[r²SCAN+rVV10] Sn₄S₇Se (Pm), Sb on the Sn site (Sb_Sn) (site 4 of 4), 1 in 8 (remark: doubtful: the moment doesn't fit the electron count, so bands are partly filled on this k-mesh): net spin magnetization integrated over the cell = 0.556 μ_B, max. atomic spin moment ms = 0.092 μ_B
[PBE+D3] Cd5SeTe4 (Cm), Al substituting for Cd (site 3 of 5), 1 in 15 (remark: doubtful): net spin magnetization integrated over the cell = 0.198 μ_B, max. atomic spin moment ms = 0.031 μ_B
[r²SCAN+rVV10] WMoSe₂Te₂ (P6̄m2), neutral Mo vacancy defect (v_Mo), under -0.75% of biaxial strain in the (0001) plane (on the ordered crystal's own axes), 24-atom cell: net spin magnetization integrated over the cell = 2.047 μ_B, max. atomic spin moment ms = 0.359 μ_B
[GGA-PBE] In₂GaAlN₄ (Pm), Cd on the Al site (Cd_Al), 1 in 4 (remark: doubtful: the moment doesn't fit the electron count, so bands are partly filled on this k-mesh): net spin magnetization integrated over the cell = 0.717 μ_B, max. atomic spin moment ms = 0.088 μ_B
[DFT-LDA] alumina (R3m), neutral Al vacancy defect (v_Al) (5-fold site), 35-atom cell: net spin magnetization integrated over the cell = 2.926 μ_B, max. atomic spin moment ms = 0.482 μ_B
[r²SCAN] Ge₉Si (Cm), neutral Ge vacancy defect (v_Ge) (site 5 of 9), 30-atom cell (remark: doubtful): net spin magnetization integrated over the cell = 0.222 μ_B, max. atomic spin moment ms = 0.023 μ_B
[PBE+D3(BJ)] α-quartz silica (P3₂21), N on the O site (N_O), 5.56% N: net spin magnetization integrated over the cell = 1 μ_B, max. atomic spin moment ms = 0.542 μ_B
[r²SCAN+D3(BJ)-ATM] vanadium(III) oxychloride (Pmmn), neutral vanadium vacancy defect (Va_V), under +1.5% of biaxial strain in the (001) plane, 24-atom cell: net spin magnetization integrated over the cell = 11 μ_B, max. atomic spin moment ms = 1.307 μ_B
[PBE+D3(BJ)] ZrSnS₄ (P3̄m1), Cl on the S site (Cl_S) (site 2 of 4), 1 in 24 (remark: doubtful): net spin magnetization integrated over the cell = 0.229 μ_B, max. atomic spin moment ms = 0.019 μ_B
[GGA-PBEsol] GaAl₆P₇ (Cm), Ti on the Al site (Ti_Al) (site 3 of 6), 1 in 18: net spin magnetization integrated over the cell = 1 μ_B, max. atomic spin moment ms = 0.622 μ_B
[optB88-vdW] MgZnO₂ (P3m1), neutral Mg vacancy defect (v_Mg) (site 3 of 3), 36-atom cell: net spin magnetization integrated over the cell = 1.998 μ_B, max. atomic spin moment ms = 0.381 μ_B
[r²SCAN] GaAl₂PAs₂ (P3m1), neutral Cu at an interstitial site (Cuᵢ), 24-atom cell (remark: doubtful): net spin magnetization integrated over the cell = 0.312 μ_B, max. atomic spin moment ms = 0.025 μ_B
[r²SCAN] HfSiC₂ (P3m1), P on the C site (P_C) (site 3 of 6), 5.56% P: net spin magnetization integrated over the cell = 1 μ_B, max. atomic spin moment ms = 0.175 μ_B
[PBE+D3] zinc indium sulfide, neutral Zn vacancy defect (v_Zn) in a sheet, 28-atom cell: net spin magnetization integrated over the cell = 1.936 μ_B, max. atomic spin moment ms = 0.617 μ_B
[GGA-PBEsol] FeNbO4 (F222), Co substituting for Fe, 1 in 6: net spin magnetization integrated over the cell = 1 μ_B, max. atomic spin moment ms = 3.660 μ_B
[LAK] Al₄Sb₃P (P4̄3m), neutral Sb self-interstitial (Sbᵢ), 32-atom cell (remark: doubtful): net spin magnetization integrated over the cell = 1.007 μ_B
[GGA-PBE] GeSi₅N₈ (Pm), neutral Si vacancy defect (v_Si) (site 2 of 5), 28-atom cell (remark: doubtful: the moment doesn't fit the electron count, so bands are partly filled on this k-mesh): net spin magnetization integrated over the cell = 1.735 μ_B, max. atomic spin moment ms = 0.638 μ_B
[revPBE] AuAlC₂N₄ (C2/m), neutral Al self-interstitial (Alᵢ), 24-atom cell (remark: doubtful): net spin magnetization integrated over the cell = 0.000 μ_B, max. atomic spin moment ms = 0.000 μ_B
[GGA-PBE] MgCdZn₄O₆ (Cm), neutral Zn vacancy defect (v_Zn) (site 1 of 4), 36-atom cell: net spin magnetization integrated over the cell = 1.936 μ_B, max. atomic spin moment ms = 0.232 μ_B
[GGA-PBEsol] Ge₇Si (P3m1), neutral Ge vacancy defect (v_Ge) (site 2 of 7), 32-atom cell (remark: doubtful): net spin magnetization integrated over the cell = 0.324 μ_B, max. atomic spin moment ms = 0.018 μ_B
[GGA-PBE] Sr₃As₂O₈ (R3̄m), Sn on the As site (Sn_As), 1 in 4: net spin magnetization integrated over the cell = 1 μ_B, max. atomic spin moment ms = 0.266 μ_B
[rSCAN] Ga₃Al₂P₄As (Imm2), neutral Al-on-P antisite defect (Al_P) (next to 3 Al and 1 Ga), 30-atom cell (remark: doubtful: the moment doesn't fit the electron count, so bands are partly filled on this k-mesh): net spin magnetization integrated over the cell = 1.093 μ_B, max. atomic spin moment ms = 0.106 μ_B
[GGA-PBEsol] yttrium orthoaluminate (R32), Ti on the Y site (Ti_Y), 25% Ti: net spin magnetization integrated over the cell = 0.998 μ_B, max. atomic spin moment ms = 0.754 μ_B
[LAK] Cd₂HgSeTe₂ (P3m1), Bi on the Se site (Bi_Se), 1 in 4 (remark: doubtful): net spin magnetization integrated over the cell = 0.976 μ_B
[LAK] Si₃Ge₃N₈ (R3), neutral N vacancy defect (v_N) (next to 2 Ge and 1 Si), 28-atom cell: net spin magnetization integrated over the cell = 1 μ_B, max. atomic spin moment ms = 0.232 μ_B
[r²SCAN+D3(BJ)] Hf₃TiS₈ (P2/m), neutral Ti self-interstitial (Tiᵢ), 24-atom cell (remark: doubtful: the moment doesn't fit the electron count, so bands are partly filled on this k-mesh): net spin magnetization integrated over the cell = 0.793 μ_B, max. atomic spin moment ms = 0.356 μ_B
[RPBE] Ba₃HfTi₂O₉ (Pmm2), K on the Ba site (K_Ba) (site 1 of 2), 1 in 6 (remark: doubtful): net spin magnetization integrated over the cell = 0.003 μ_B, max. atomic spin moment ms = 0.000 μ_B
[GGA-PBEsol] kesterite-type Cu₂ZnGeTe₄, neutral Ge-on-Zn antisite defect (Ge_Zn), under +0.8% of biaxial strain in the (001) plane, 40-atom cell (remark: doubtful: the moment doesn't fit the electron count, so bands are partly filled on this k-mesh): net spin magnetization integrated over the cell = 0.790 μ_B, max. atomic spin moment ms = 0.074 μ_B
[GGA-PBE] GeSb2Te4, Cd substituting for Sb (site 1 of 2) in a sheet, 1 in 8 (remark: doubtful): net spin magnetization integrated over the cell = 1 μ_B
[PBE+U] Li2NbSbO6 (R3), Ni substituting for Li (6-fold site), 1 in 8 (remark: doubtful: the moment doesn't fit the electron count, so bands are partly filled on this k-mesh): net spin magnetization integrated over the cell = 1.959 μ_B, max. atomic spin moment ms = 1.697 μ_B
[GGA-PBEsol] HfTi₃O₈ (Cmmm), neutral Ti vacancy defect (v_Ti) (site 2 of 2), 24-atom cell (remark: doubtful: the moment doesn't fit the electron count, so bands are partly filled on this k-mesh): net spin magnetization integrated over the cell = 3.656 μ_B, max. atomic spin moment ms = 0.343 μ_B
[GGA-PBEsol] Ni₄TiSiO₈ (F4̄3m), Ga on the Ni site (Ga_Ni), 1 in 8: net spin magnetization integrated over the cell = 13 μ_B, max. atomic spin moment ms = 1.464 μ_B